Calculated properties

When Al4 Fe7 Ga1 in Cm, no. 8 is calculated with r2SCAN, the bulk modulus B0 is 129 GPa.
We ran r2SCAN on Hg1 Rb2 Sn1 Te4 in I-42m, no. 121 and found that its bulk modulus B0 is 17 GPa.
When PdSiS3 in C2/m is calculated with r2SCAN, the bulk modulus B0 is 16 GPa.
When Rh1 Si1 Ta1 in Pnma, no. 62 is calculated with r2SCAN, the bulk modulus B0 is 256 GPa.
When Na1 Rb1 Sn1 Te5 in I4/mcm, no. 140 is calculated with r2SCAN+rVV10, the bulk modulus B0 is 24 GPa.
When Ta5 W1 in C2/m, no. 12 is calculated with r2SCAN+rVV10, the bulk modulus B0 is 221 GPa.
When Al3 Mn1 Ta2 in R-3m, no. 166 is calculated with r2SCAN, the bulk modulus B0 is 161 GPa.
We ran r2SCAN+rVV10 on Cu2 O2 Sr1 in I4₁/amd, no. 141 and found that its bulk modulus B0 is 87 GPa.
When Mo1 Tc1 in Pm-3m, no. 221 is calculated with r2SCAN, the bulk modulus B0 is 296 GPa.
We ran r2SCAN on Cu2 In11 La5 Ni4 in Cmmm, no. 65 and found that its bulk modulus B0 is 76 GPa.
When Hf3 N1 Pt1 in Cmcm, no. 63 is calculated with r2SCAN, the bulk modulus B0 is 196 GPa.
We ran r2SCAN+U on Ni3(AsO4)2 in Cmce and found that its bulk modulus B0 is 151 GPa.
When La2 Pb1 S4 in I-42d, no. 122 is calculated with r2SCAN, the bulk modulus B0 is 68 GPa.
When La2(CN2)3 in C2/m is calculated with r2SCAN, the bulk modulus B0 is 89 GPa.
When CaZn2P2 in P-3m1 is calculated with r2SCAN+rVV10, the bulk modulus B0 is 77 GPa.
When N2 O3 Zr3 in Cmcm, no. 63 is calculated with r2SCAN+rVV10, the bulk modulus B0 is 187 GPa.
We ran r2SCAN on SrInAlTe4 in P4/nbm and found that its bulk modulus B0 is 24 GPa.
We ran r2SCAN on stannite Ag₂ZnSnS₄ and found that its bulk modulus B0 is 62 GPa.
When Al1 As1 Ga1 P1 in I2₁2₁2₁, no. 24 is calculated with r2SCAN, the bulk modulus B0 is 81 GPa.
We ran r2SCAN on B1 Co6 Pa2 in Fm-3m, no. 225 and found that its bulk modulus B0 is 209 GPa.
When Al3 As2 Cu1 Se2 in P-4m2, no. 115 is calculated with r2SCAN, the bulk modulus B0 is 74 GPa.
When Mn2V3O8 in C2/m is calculated with r2SCAN+U, the bulk modulus B0 is 149 GPa.
When Ho1 In5 Zn1 in P4/mmm, no. 123 is calculated with r2SCAN+rVV10, the bulk modulus B0 is 59 GPa.
When As4 S3 Sc8 in C2/m, no. 12 is calculated with r2SCAN, the bulk modulus B0 is 88 GPa.